Within r2SCAN, KAuCd2 (R3m) is found to have a total magnetic moment per atom of 0.00 μB per atom.
Within r2SCAN, Rh₃₁Zn (#221) is found to have a total magnetic moment per atom of 0.00 μB per atom.
Within r2SCAN, LiVO₃ (#2) is found to have a total magnetic moment per atom of 0.00 μB per atom.
Within r2SCAN+U, PbMn15O4F24 (Cm) is found to have a total magnetic moment per atom of 0.00 μB per atom.
Within r2SCAN+rVV10, PtSbI (P42/mmc) is found to have a total magnetic moment per atom of 0.00 μB per atom.
Within r2SCAN, Sr₃Ni₂O₆ (#139) is found to have a total magnetic moment per atom of 0.00 μB per atom.
Within r2SCANh, Cu₂TiSe₃ (#12) is found to have a total magnetic moment per atom of 0.00 μB per atom.
Within r2SCAN, Cs₂Mg(SeO₄)₂·6H₂O Tutton's salt is found to have a total magnetic moment per atom of 0.00 μB per atom.
LuScSiO₅ (#15) was studied in r2SCAN, where its total magnetic moment per atom equals 0.00 μB per atom.
Within r2SCAN, Y₃Ni (#62) is found to have a total magnetic moment per atom of 0.17 μB per atom.
Within PBEsol, Ta₁₁Ru₄ (#136) is found to have a total magnetic moment per atom of 0.00 μB per atom.
Within HSE06, TiGeO₃ (#87) is found to have a total magnetic moment per atom of 0.00 μB per atom.
Zr₃₁AgGa₁₆ (#42) was studied in r2SCAN, where its total magnetic moment per atom equals 0.00 μB per atom.
K3AlO3 (C2/m) was studied in HSEsol, where its total magnetic moment per atom equals 0.00 μB per atom.
Within HSEsol, Ca7NiSc16Se32 (C2/m) (remark: the magnetic order is undecided) is found to have a total magnetic moment per atom of 0.04 μB per atom.
Within r2SCAN+rVV10, Zr₄BN₂ (#63) is found to have a total magnetic moment per atom of 0.00 μB per atom.